First-principles data

peroxo defect of charge +2 arising from hole self-trapping in noncrystalline In-Zn oxide (In:Zn molar ratio 1:1), on atoms at most a few Å from an O site at the VB maximum, starting bond distances to Zn/Zn/In = 1.90/1.92/2.13 Å
functional: HSE06 (relaxed in HSE06)
remark: a learned potential made the glass; not checked against measurements, and a related check on crystals missed; one site in one model; includes a lasting rearrangement of the glass
effective correlation energy U: -0.67 eV

oxygen vacancy near the a-HfO₂/a-InGaZn₄O₇ interface, at a depth of 4.0 Å in amorphous InGaZn₄O₇ from interface 2, with 1 Ga and 2 Zn nearest neighbors
functional: r2SCAN
remark: one site in one model; includes a wider rearrangement of the stack; not converged with the cell's size; a lower structure may be missing; the same calculation in HSE06 missed its lab check
effective correlation energy U (negative for negative-U behavior), charge state +1: -0.81 eV

peroxide defect formed by hole self-trapping (charge state +2) in amorphous In-Ga-Zn-O (In:Ga:Zn = 2:1:1), within a few Å of an O site at EV, initially d(O–Zn) = 1.92 Å and d(O–In) = 2.06, 2.13 Å
functional: HISS
remark: a learned potential made the glass; not checked against measurements, and a related check on crystals missed; a single hole may be bound too weakly; one site in one model
effective correlation energy U: -0.66 eV

near-interface O vacancy in SiO₂/4H-SiC(112̄0), 2-coordinated site (all Si) in amorphous SiO₂, 3.9 Å away from interface 1
functional: TASK
remark: one site in one model; not converged with the cell's size; the same calculation in HSE06 missed its lab check
effective correlation energy U (negative for negative-U behavior), charge state +1: -2.02 eV

interstitial O in amorphous In-Ga-Zn oxide (In:Ga:Zn = 1:3:6), at a site where it rests at charge 0 as a peroxide ion, with O bonded to Ga at 1.95 Å, Zn at 2.00 Å, Zn at 2.23 Å, and O bonded to In at 2.31 Å, In at 2.36 Å
functional: r2SCAN
remark: a learned potential made the glass; not checked against measurements, and a related check on crystals missed; a single hole may be bound too weakly; one site in one model; includes a lasting rearrangement of the glass
effective correlation energy U: -0.29 eV

O vacancy near the interface of HfO₂/SiO₂ on Si(110), 1.6 Å into the amorphous SiO2 from interface 2, the first interface of SiO2 with HfO2, at a site bonded to 2 Si
functional: TASK
remark: one site in one model; not converged with the cell's size; the same calculation in HSE06 missed its lab check
effective correlation energy U (negative for negative-U behavior), charge state +1: -2.75 eV

near-interface N vacancy in Si₃N₄/Si(001), 3-coordinated site (all Si) in amorphous Si₃N₄, 2.1 Å away from interface 1
functional: r2SCAN
remark: one site in one model; the same calculation in HSE06 missed its lab check
effective correlation energy U (negative for negative-U behavior), charge state 0: 0.67 eV

near-interface N vacancy in SiO₂/Si₃N₄, 3-coordinated site (all Si) in amorphous Si₃N₄, 6.2 Å away from interface 2
functional: HISS
remark: one site in one model; a nearby site is lower; a lower state of another sort isn't counted; includes a wider rearrangement of the stack; not converged with the cell's size; the same calculation in HSE06 missed its lab check
effective correlation energy U (negative for negative-U behavior), charge state +2: -0.11 eV

substitutional nitrogen impurity (N_O) in amorphous In-Ga-Zn-O of composition In:Ga:Zn = 3:2:1, O site, first coordination shell in the undefected structure: 2 Ga (1.85, 1.88 Å) + 1 In (2.20 Å)
functional: HISS
remark: a learned potential made the glass; not checked against measurements, and a related check on crystals missed; a single hole may be bound too weakly; one site in one model
effective correlation energy U: 0.89 eV

Si dangling bond (backed by one Ge, one O and one Si) near the interface of HfO₂/SiO₂ on Si₀.₇₅Ge₀.₂₅(001) strained to Si, Si₀.₇₅Ge₀.₂₅ side, 0.6 Å from interface 1, i.e. the upper (001) face of Si₀.₇₅Ge₀.₂₅ meeting SiO₂
functional: TASK
remark: one site in one model; the same calculation in HSE06 failed its lab check on Si and SiC
effective correlation energy U (negative for negative-U behavior), charge state 0: 1.04 eV

O interstitial in an amorphous In-Ga mixed oxide (In:Ga = 2:1 by moles of metal), at a site where it rests at charge 0 as a peroxide ion, with O bonded to Ga at 2.14 Å, In at 2.24 Å, In at 2.44 Å, and O bonded to Ga at 2.05 Å, In at 2.23 Å, In at 2.40 Å, In at 2.63 Å
functional: r2SCAN
remark: a learned potential made the glass; not checked against measurements, and a related check on crystals missed; a single hole may be bound too weakly; one site in one model
effective correlation energy U: -0.15 eV

interstitial oxygen near the interface between amorphous Al₂O₃ and the underlying amorphous InGaZnO₄, 5.3 Å into the amorphous InGaZnO4 from interface 2, bonded to 1 Ga + 1 O + 1 Zn at charge +2, bonded to 1 Ga + 2 In at charge -2
functional: r2SCAN
remark: one site in one model; the defect moves or rebonds away from this site; its depth differs with its charge; the same calculation in HSE06 missed its lab check
effective correlation energy U (negative for negative-U behavior), charge state +1: 0.69 eV